DFT results

The (1 0 1) surface plane of N1 O1 Zr4 in I41md (outermost layer Zr, subsurface Zr2O, Zr and N) was studied in r2SCAN meta-GGA, where its vacuum work function equals 3.92 eV.